Simulation summary

HSE06 predicts that an Ag_Si-H_i pair in diamond cubic Si (charge +1, spin 1/2, about C1 symmetry, nucleus: Si with 4 Si at 2.35 to 2.36 Å, 3.74 Å from the atom with the most spin) has a Voronoi atomic spin population ρ of 0.031 electrons, a PAW-sphere s spin population of the atom of 0.002 electrons, a spin-up minus spin-down p occupation in the atom's PAW sphere of 0.013 electrons and a Nd↑ − Nd↓ in the atom's PAW sphere of 0.001 electrons. r2SCAN on HSE06 geometries gives the C_Si defect in beta-Si3N4 (charge -1, spin 1/2, about C1 symmetry, nucleus: Si with 4 N at 1.72 to 1.74 Å, 2.52 Å from the atom with the most spin) (remark: this charge is never the stable one) a Voronoi atomic spin population ρ of 0.034 electrons. r2SCAN on HSE06 geometries predicts that the Cu_i defect in monoclinic HfO2 (space group P21/c, #14) (charge 0, spin 1/2, about C1 symmetry, nucleus: Cu with 4 O at 1.95 to 2.37 Å and 4 Hf at 2.57 to 2.74 Å, part of the defect and with the most spin) (remark: this charge is never the stable one) has a Voronoi atomic spin population ρ of 0.266 electrons. HSE06 gives Y on Si's site in alpha-quartz SiO2 (space group P3221) (charge +1, spin 1, about C1 symmetry, nucleus: Si with 4 O at 1.59 to 1.67 Å, 3.94 Å from the atom with the most spin) (remark: a lower, rearranged state exists) a Voronoi atomic spin population ρ of -0.008 electrons, a PAW-sphere s spin population of the atom of -0.004 electrons, a spin-up minus spin-down p occupation in the atom's PAW sphere of -0.010 electrons and a Nd↑ − Nd↓ in the atom's PAW sphere of 0.002 electrons. PBEsol on HSE06 geometries predicts that a H_i-H_i pair in 4H-SiC (4H polytype, charge -1, spin 1/2, about C1 symmetry, nucleus: Si with 4 C at 1.89 to 1.90 Å and 1 H at 1.90 Å, 1.9 Å from the atom with the most spin) (remark: this charge is never the stable one) has a Voronoi atomic spin population ρ of 0.021 electrons.